1. Pd2Au2Al [I4/mmm]: r²SCAN c-axis resistivity scaling figure of merit (ρ_0λ) 12.56 10⁻¹⁶ Ω m²
2. zinc molybdenum oxide [No. 13], -4.5% isotropic strain within the (100) plane: r²SCAN calculated lowest direct band-gap energy E_dir 2.674 eV [measured: unstrained ZnMoO4 (wolframite, P2/c): band gap 3.22 eV]
3. Ca₂PbSb₂ [No. 71]: LDA (remark: without LO-TO splitting) highest Γ-point phonon frequency 196 cm^-1
4. alpha-hexaboron monoxide, 6 GPa: r²SCAN lowest optical phonon frequency at Γ (imaginary shown as negative) 389.1 cm^-1, orientation-averaged phonon thermal conductivity at 300 K 278.8 W/mK, lattice contribution to the thermal conductivity normal to the c axis at 300 K 306.0 W/mK, lattice thermal conductivity in the c direction at 300 K 224.5 W/mK, direction-averaged lattice contribution to the thermal conductivity at 300 K with every element isotopically pure 322.2 W/mK
5. boron nitride [No. 42], +1% isotropic strain within the (010) plane: HSE06 calculated band gap 4.56 eV [measured: unstrained BN (phase not stated): band gap 5.8 eV (298 K)]
6. AsP3O4F4 [P1]: rVV10 cell volume per atom 16.0 Å³/atom
7. BeHgZn₃S₃Te₂ [No. 8]: HSE06 (remark: without LO-TO splitting) highest Γ-point phonon frequency 484 cm^-1
8. NiCu2 [I4/mmm]: HSE06 lowest optical phonon frequency at Γ (imaginary shown as negative) 150.1 cm^-1